r2SCAN-D4//ωB97X-D3(BJ) gives the gas-phase dissociation BCpMe2 → BMe2 + Cp (remark: not checked against measurements) a bond dissociation energy at 0 K of 3.37 eV.
HSE06-D3(BJ)//r2SCAN+rVV10 gives the reaction WF5* → WF4* + F* (further dissociation; following WF6 → WF5* + F*; the grafted W is bonded to two O of the surface) on bare monoclinic ZrO2(-111) (1.33 nm² cell) (remark: not checked against measurements) a reaction energy of -0.12 eV and a reaction energy (to the product, at the best site found) of -0.79 eV.
DFT-r2SCAN predicts that interstitial H in amorphous In-Si oxide (In:Si = 5:1) (charge +1, as a hydroxyl whose O is bonded to In at 2.19 Å, In at 2.24 Å, In at 2.38 Å, with the next O 2.17 Å from H) (remark: a learned potential made the glass; this method's wavenumbers just missed their lab check) has a harmonic O-H stretch wavenumber of 3512 cm-1, a O-H bond length of 0.979 Å and a Bader charge of H of 0.60 e.
r2SCAN+rVV10//rev-vdW-DF2 gives the surface step SiH3CH3(ads) → CH3(ads) + SiH3(ads) on Ni/Si-terminated NiSi(111) with a preadsorbed PF3 coverage of 2.6 nm⁻² (in-plane cell area 1.16 nm²) (remark: the same calculation in rev-vdW-DF2 missed its lab check on clean surfaces' barriers) an activation barrier from the adsorbed reactant of 1.49 eV, a reverse activation barrier from the separately adsorbed products of 2.99 eV and an energy of the transition state relative to the gas-phase reactant of 1.05 eV.
DFT-HSE06 predicts that the phosphorus-antimony pair (P_Ge–Sb_Ge) in α-Ge (spin magnetic moments of 1 and 0 μB in charge states +1 and 0, respectively) (remark: one charge is never the lowest (negative U); it has rearranged away from the named sites; the pair isn't bound at some charges; one vibration describes it poorly; from an extrapolated curve; such barriers missed their lab check, and real ones can be far lower) has a classical capture barrier from the configuration-coordinate curves (electron capture at charge +1) of 0.00 eV, a Marcus capture barrier (electron capture at charge +1) of 0.01 eV and a Marcus capture barrier (hole capture at charge 0) of 0.04 eV.
DFT-PBEsol gives the band of the bend of OH bonded to Si (mixed with the Si-O stretch of OH bonded to Si; motion of the slab's own bonds; the higher in wavenumber of 2 such; 2 modes per cell) at the reacting site before the step O-SiMe3* + ZrCl4 → O-ZrCl3* + SiMe3Cl (earlier: SiMe3(NMe2) binds at O-H and loses NMe2 as HNMe2) on α-cristobalite SiO2(101) with 4.9 single silanols per nm² (1.6 nm² cell) (remark: such values missed their lab check in r2SCAN+rVV10) a harmonic wavenumber (intensity-weighted mean) of 978 cm-1.
DFT-r2SCAN predicts that In2O3 (Ia-3) with Br on 2.08% of the O sites (9.5×10²⁰ cm⁻³) (periodic array of neutral dopants, at the undoped r2SCAN lattice, no spin-orbit coupling) (remark: not checked against measurements) has a number of free electrons per dopant of 1.
r2SCAN ΔSCF on r2SCAN+rVV10 geometries predicts that an N atom (in a molecule with no bond to the surface; bonded to H and 2 Si; donating an H bond to O) of intact adsorbed SiMe3(NHSiMe3) on hydroxyl-terminated α-Al2O3(0001) at a bridging OH coverage of 15.3 nm⁻² (θ = 0.73 nm⁻²) (remark: its lab check passed, but had no case like this) has a core-level N 1s binding energy (from the vacuum level of the adsorbate-free surface, calibrated to one measured line) of 401.98 eV.
DD-PBE0 on HSE06 geometries predicts that the niobium-tin pair (Nb_Hf–Sn_Hf) in monoclinic HfO2 [P21/c] (charge 0, spin 1/2, about C1 symmetry, nucleus: O with 1 Nb at 1.98 Å, 1 Hf at 2.09 Å and 1 Sn at 2.12 Å, 1.98 Å from the atom with the most spin) (remark: the sign means little, as η is near 1) has a quadrupole coupling eQVzz/h of ¹⁷O of -1.41 MHz.
r2SCAN ΔSCF on HSE06 geometries gives an Al atom (bonded to 3 N at 1.85 Å; 2.1 Å from the defect's centre; 1.4 Å into the Al0.25Ga0.75N from the interface at the Ga face (0001) of GaN) at an N vacancy (charge +1; 3.5 Å into the Al0.25Ga0.75N from the interface at the Ga face (0001) of GaN) in a stack of coherent epitaxial film of Al0.25Ga0.75N on the (0001) surface of GaN (remark: atoms' shifts narrowly missed their lab check; one small model of the interface; the alloy is an ordered stand-in; the frozen core made Al's shifts 12% off in test molecules) a core-level Al 2p binding-energy shift (relative to the mean line inside the Al0.25Ga0.75N without the defect) of 0.84 eV.
DFT-r2SCAN predicts that Au at the coincidence-site interface joining Mo(110) to TiN(001) (most favorable segregation site, 1 solute per 0.84 nm², supercell with 12:10 surface cells, rotation angle 26.2°, in-plane strains in TiN of -1.9% and -4.1%) (remark: an idealized interface, with no sites tried inside the TiN) has a shortest Au-N distance from the solute of 2.29 Å, a shortest Au-Mo distance from the solute of 2.64 Å, a shortest Au-Ti distance from the solute of 2.85 Å, a Bader charge of the Au solute of -0.96 e and a Voronoi volume of the Au solute of 17.7 Å³.
DFT-PBEsol predicts that an isolated Sb adatom on the clean, W-terminated WC(0001) surface (unreacted on the surface) (remark: the same calculation in r2SCAN+rVV10 missed its lab check) has a binding energy against the free atom (positive if bound) of 4.81 eV.
RPBE predicts that a single Mn adatom on Rh(111) (remark: the same calculation in r2SCAN+rVV10 missed its lab check on barriers) has a hopping diffusion barrier in the easiest direction of 0.113 eV.
ωB97X-D3(BJ) gives the reactant complex (RC) for the ligand-exchange reaction RuF5 + SiH3N(CH3)2 → Ru(N(CH3)2)F4 + SiH3F in the gas phase (quartet state) a Ru-F distance (bond that the reaction breaks) of 1.86 Å, a Ru-F Mayer bond order (bond that the reaction breaks) of 0.81, a Si-N distance (bond that the reaction breaks) of 1.82 Å, a Si-N Mayer bond order (bond that the reaction breaks) of 0.82, a Ru-N distance (bond that the reaction forms) of 2.13 Å and a Ru-N Mayer bond order (bond that the reaction forms) of 0.56.
r2SCAN on r2SCAN+rVV10 geometries predicts that 2H-MoS2 (P63/mmc) with Re on 4.17% of the Mo sites (7.7×10²⁰ cm⁻³) (bulk layered crystal, periodic array of neutral dopants, at the undoped r2SCAN+rVV10 lattice, no spin-orbit coupling) (remark: not checked against measurements) has a shift of the valence band edge on doping (aligned at the host's cores) of -0.036 eV, a spectral weight kept by the valence band edge of 99 %, a share of the valence band edge on Re of 2.4 %, a shift of the conduction band edge on doping (aligned at the host's cores) of -0.048 eV, a spectral weight kept by the conduction band edge of 86 % and a share of the conduction band edge on Re of 8.1 %.
PBEsol + non-self-consistent spin-orbit coupling on rescaled r2SCAN geometries predicts that a free-standing 1.89 nm thick (001) film of Pt2Si [I4/mmm] (13 atomic layers, both faces Si-terminated, 300 K, current along [010]) (remark: not checked against measurements) has a ballistic conductance per width of 10.2 G₀/nm, a ballistic conductance per cross-sectional area of 0.419 ×10¹⁵ S/m², a ratio to the bulk's ballistic conductance per area of 0.873 and a ratio to the bulk's conductivity (at the same constant relaxation time) of 0.495.
DFT-r2SCAN gives an O vacancy whose neighbors include 2 N in place of 2 O, near the interface of a-HfO2 on a-SiO2 (1.2 Å deep in a-HfO2, measured from interface 1) (remark: one site in one model; involves a charge at which two N have bonded as N2 or its anion; the defect moves or rebonds away from this site; a nearby site is lower; a lower state of another sort isn't counted; an unsure charge correction; the same calculation in HSE06 missed its lab check) a transition level above valence band of amorphous HfO2 (+5/0) of 1.69 eV.
DFT-r2SCAN gives an O dangling bond (backed by one Si) with added H near the interface of SiO2 on Si(111) (4.2 Å deep in a-SiO2, measured from interface 1) (remark: one site in one model; the defect moves or rebonds away from this site; its rebonding leaves an atom further out short of a bond; a lower structure may be missing; the same calculation in HSE06 missed its lab check) a binding energy (positive if bound) relative to a free H atom (charge 0 before and after) of 2.64 eV, a binding energy (positive if bound) relative to a free H atom (Fermi level at mid-gap of Si) of 2.64 eV and a binding energy (positive if bound) relative to a free H atom (Fermi level at the CBM of Si) of 2.64 eV.
optB86b-vdW on r2SCAN geometries predicts that diffusion of interstitial tungsten in N3 Ta4 [I4/mmm] (vacancy-ordered rock-salt structure) (remark: not checked against measurements) has a migration barrier (within the (001) plane) of 2.49 eV, a migration barrier (in all three dimensions) of 2.85 eV and a solution energy at the highest saddle (against bulk W) of 11.30 eV.
DFT-r2SCAN predicts that an O atom (bonded to 1 In, 1 Ga and 2 Zn; 3.38 Å from the defect) at an O vacancy holding one H (charge +1; as H on metal; the missing O was bonded to 2 In, 1 Ga and 1 Zn; nearest metals In at 2.0 Å, Zn at 2.1 Å, In at 2.4 Å, Ga at 3.0 Å and Ga at 3.3 Å) in amorphous In-Ga-Zn-O (In:Ga:Zn = 1:3:2) (remark: not checked against measurements; a learned potential made the glass; without the cell's charged background, about 0.2 eV higher per unit of positive charge; with the core hole its sign may differ) has an initial-state O 1s binding-energy shift (relative to its element's mean in the defect-free film) of 0.43 eV and an initial-state O 1s binding-energy shift (relative to the same atom without the defect) of 0.11 eV.
PBEsol on HSE06 geometries predicts that the aluminum-silicon pair (Al_Hf–Si_Hf) in Hf1 O4 Zr1 [Pc] (polar orthorhombic phase, Hf and Zr in alternate (001) planes, charge 0, spin 1/2, about C1 symmetry, nucleus: Zr with 7 O at 2.02 to 2.37 Å, 2.15 Å from the atom with the most spin) (remark: a lower, rearranged state exists; the isotropic part is numerically unsure by about 3 MHz; the isotropic part lacks core polarization) has an isotropic ⁹¹Zr hyperfine coupling a of 4.90 MHz.
HSE06 ΔSCF on r2SCAN+rVV10 geometries gives a surface As atom (bonded to 2 Ga and As; 0.2 Å below the adsorbate-free surface's top heavy atom) beside reacted SiMe3(NMe2) (turned into C5H16NSi (with H from the slab, with no bond to the surface)) on GaAs(100)-(2×2), ending in As dimers with one H each (coverage 0.78 per nm²) (remark: its lab check passed, but had no case like this; other products may be lower) a core-level As 3d5/2 binding-energy shift (relative to the substrate's own line) of -0.23 eV.
DFT-HSE06 predicts that the beryllium-phosphorus pair (Be_Ga–P_N) in wurtzite GaN [P63mc] (charge 0, spin 1/2, about Cs symmetry, nucleus: N with 1 Be at 1.73 Å and 3 Ga at 1.96 to 1.97 Å, 2.99 Å from the atom with the most spin, mean of 2 alike) has a principal ¹⁴N hyperfine value (smallest in size) of 6.72 MHz, a principal ¹⁴N hyperfine value (middle in size) of 6.74 MHz, a principal ¹⁴N hyperfine value (largest in size) of 18.4 MHz and a core-polarization part of the isotropic ¹⁴N hyperfine coupling of -3.81 MHz.
DFT-r2SCAN gives Ga on Si's site next to Ga on Si's site in 4H-SiC [P63mc] (in its lowest form at each charge) (remark: the spin is unsure; not checked against measurements) a transition level above valence band (0/-1) of 0.27 eV, a pressure coefficient of the transition level's height above the valence band (0/-1) of 2 meV/GPa and a pressure coefficient of the transition level's depth below the conduction band (0/-1) of 0 meV/GPa.
r2SCAN molecular dynamics predicts that the recoil ejection of Si2HF3 from the surface of H-terminated Si(111) (one H per surface Si) after addition of 2.6 HF per nm² (center-of-mass impulse on Si2HF3 along the outward normal, with its Si atom 2.96 Å below the highest atom and 2 Si-Si bonds to the substrate, cell area 1.15 nm², T = 0 K) (remark: not checked against measurements) has an outward kinetic energy left to the Si2HF3 once it has escaped (estimated after a recoil of 17.82 eV) of 10.25 eV.
rev-vdW-DF2 predicts that an ordered monolayer of the carboxylic acid C13H26O2 (R-COOH → RCOO* + ½ H2, R = dodecyl) on clean Ir(111) single-crystal surface (molecular coverage 3.93 nm⁻², 1 per periodic cell) (remark: not checked against measurements; a thicker slab probably binds a little more strongly) has a reaction energy per molecule (from the uncoated surface and the gas, negative if favourable) of -1.72 eV and a reaction energy per area (from the uncoated surface and the gas, negative if favourable) of -6.7 eV/nm².
DFT-r2SCAN predicts that bismuth diffusion via vacancies in N1 Zr1 [Fm-3m] (on the Zr sublattice, in a pair with one Zr vacancy) has a Bader charge of Bi (at the transition state) of 1.48 e, a magnetic moment of Bi (at the transition state) of 0 μB, a relaxation volume (at the transition state) of 12.8 Å³ and a shortest Bi-N distance (at the transition state) of 2.28 Å.
ωB97M-V/C-PCM//B3LYP-D4 predicts that the aqueous cleavage of the Ge-Ge bond of Ge(OH)2-Ge on an edge of a ten-atom cage cut from germanium and capped with H, as on a (100) face (a cluster model of germanium) by F⁻ (associative attack at 1 molar etchant, with 3 more water molecules included explicitly) (remark: this method missed its lab check) has a Gibbs energy of the product complex relative to the separated reactants (25 °C) of 56.5 kJ/mol.
DLPNO-CCSD(T)/CBS//B3LYP-D4 plus ωB97M-V/SMD solvation predicts that water-induced Ge–Si bond scission in aqueous Ge(SiH3)(OH)2-SiH3 (a molecular model of SiGe) (no extra explicit waters, [etchant] = 1 mol/L, direct path with no adduct formed) (remark: this method missed its lab check; the change with temperature is unreliable; ωB97M-V's barriers for Ge and SiGe are far above those from measured etch rates) has a log10 of the Eyring rate per bond in s⁻¹ (80 °C, in pure water) of -16.8 and a log10 of the Eyring rate per bond in s⁻¹ (160 °C, in pure water) of -12.1.
DFT-r2SCAN predicts that In diffusion along the Σ7 (21-30)[0001] symmetric tilt grain boundary in hcp Ru (remark: this method missed its lab check; may depend on the cell's width) has a migration barrier of the pair of substitutional In and a vacancy on Ru sites (along [4-510]) of 3.59 eV and a migration barrier of the In interstitial or interstitialcy (along [4-510]) of 4.10 eV.
ωB97X-D3(BJ) gives the pre-reaction complex of the gas-phase protolysis Al(CH3)3 + CH3C(O)OH → Al(CH3C(O)O)(CH3)2 + CH4 (multiplicity: singlet) an entropy at 298 K and 1 bar relative to the separated reactants of -166.4 J/(mol K) and a total Hirshfeld charge on the first reactant's atoms of -0.24 e.
DFT (LDA) predicts that wurtzite AlN with Y on 8.33% of the cation sites ((0001) film at +3% biaxial strain, one quasi-random Al44Y4N48 cell, uniform polarization reversal through the layered hexagonal structure) (remark: not checked against measurements) has a switching barrier of 172.4 meV per formula unit and an energy of the reversed state relative to the start, with the dopants left in place of 0.4 meV per formula unit.